{"formula": "epsilon-VO(PO4)", "sg": "Cc", "case": "at 600 K", "xc": "r²SCAN", "median heat-carrier speed in the least thermally conductive direction [km/s]": 1.8, "median τ of heat-carrying phonons along the direction of lowest κ [ps]": 1.8}